Crystal, Symmetry, System, Theory, Remark, Result
(11-1)-oriented monoclinic Sc₅O₆ surface, "C2/m, #12", -, r2SCAN, -, work function 3.0 eV
rhombohedral InHgAsSe, "R3m, #160", -, HSE06, -, formation energy -0.4 eV/atom
orthorhombic CoGdSi₂, "Amm2, #38", -, r2SCAN, -, volume 17 Å³/atom
(120)-oriented tetragonal ordered Cd₀.₈Zn₀.₂Te surface, "I-4, #82", -, r2SCAN, -, ionization potential 5.5 eV
LiSrMgGaS4, I-4, -, r2SCAN, -, formation energy -1.6 eV/atom
(001)-oriented monoclinic Sn₄(CO₃)Cl₆·H₂O surface, "P2₁/m, #11", -, "HSE06, as a correction to r2SCAN+rVV10", -, ionisation energy by HSE06 6.82 eV; electron affinity by HSE06 2.99 eV
HfTa2N, P4/nmm, (110) surface, PBEsol, -, work function 4.1 eV
tetragonal Al₂AsSe, "P4/mmm, #123", -, r2SCAN, -, formation energy -0.4 eV/atom
(11-20)-oriented hexagonal Al₃IrMg₂ surface, "P6₃/mmc, #194", -, r2SCAN, -, surface energy 1.1 J/m2
(102)-oriented orthorhombic NbLaN₂ surface, "Pnma, #62", -, r2SCAN, -, work function 2.0 eV
LiNbO3-type ZnTiO3, R3c, Cu on Zn's site, "the study of a defect (r2SCAN, against HSE06's band edges)", -, "defect's formation energy in mid-gap, under the growth that favours it 0.43 eV"
beta-V₂Zn₂O₇, -, -, r2SCAN+rVV10, -, calculated band gap 2.3 eV
orthorhombic TaK₃Te₂Se₂, "Fmm2, #42", -, r2SCAN+rVV10, -, flatness of the equilibrium shape 1.041
(01-12)-oriented rhombohedral SbN₉ surface, "R-3, #148", -, r2SCAN+rVV10, -, surface energy 0.2 J/m2
trigonal Y₃C, "P-3m1, #164", -, r2SCAN+D4, -, volume 26 Å³/atom
tetragonal Co₂B, "I4/mcm, #140", -, r2SCAN+rVV10, -, formation energy -0.2 eV/atom
hexagonal KGe₂V₃O₉, "P6₃/mmc, #194", -, r2SCAN+U, -, shear modulus 51 GPa; Young's modulus 132 GPa
zinc blende ZnSe, -, neutral Zn-site vacancy (V(Zn)), r2SCAN+rVV10, -, change of the net moment by a vacancy 0.00 μB
(001)-oriented tetragonal ZrLiGe surface, "P4/nmm, #129", -, r2SCAN, "on (001), with the saddle 0.66 eV below the gas", barrier to splitting gaseous H2O in r2SCAN 0.00 eV
ZnGaON, Pca21, -, r2SCAN+rVV10, -, bulk modulus 174 GPa
orthorhombic SnMg₂GeN₄, "Pmn2₁, #31", -, HSE06, -, static dielectric constant 9
Cu2CdSnSe4, Pmn21, neutral Se vacancy, r2SCAN, -, change of the net moment by a vacancy 0.00 μB
orthorhombic Sc₇Ge₂Te₂, "Imm2, #44", -, r2SCAN, -, calculated band gap 0.0 eV
tetragonal Ta₂La₃N₆, "I4/mmm, #139", neutral N-site vacancy (V(N)), r2SCAN, -, change of the net moment by a vacancy 0.00 μB
triclinic NaKSe₂O₇, "P-1, #2", -, DD-r2SCANH with spin-orbit coupling, -, calculated band gap 8.0 eV
(001)-oriented monoclinic ThLi₂Te₃ surface, "C2/m, #12", -, "HSE06, as a correction to r2SCAN+rVV10", -, ionisation energy by HSE06 4.90 eV; electron affinity by HSE06 3.05 eV
tetragonal AlBa₃O₅, "I4/mcm, #140", -, r2SCAN+rVV10, -, largest atomic moment 0.44 μB; magnetisation 0.08 T; size of the spin polarisation at Fermi level 100 %; lead of parallel spins over the best other order 42 meV per magnetic atom
trigonal TiPmSbO₆, "P312, #149", -, DD-r2SCANH, 4f levels left out, excess of the least direct gap over the band gap by DD-r2SCANH 0.21 eV
orthorhombic Ni₇Y₃Ge₄, "Immm, #71", -, r2SCAN, -, density 7.53 g/cm³; energy above competing phases 83 meV/atom; cohesive energy 4.88 eV/atom; states at Fermi level 0.55 per eV per atom
(101)-oriented tetragonal OsTa₂B₂ surface, "P4/mnc, #128", -, r2SCAN, -, work function 4.6 eV
V4GaC3, P63/mmc, interstitial B, r2SCAN, with one C atom pushed out of its site, binding energy of one added B atom -2.56 eV; volume that one added B atom takes up 7.4 Å³
(001)-oriented tetragonal Pd₃Mn₂ surface, "I4/mmm, #139", -, r2SCAN, -, adsorption energy of whole O2 in r2SCAN -0.63 eV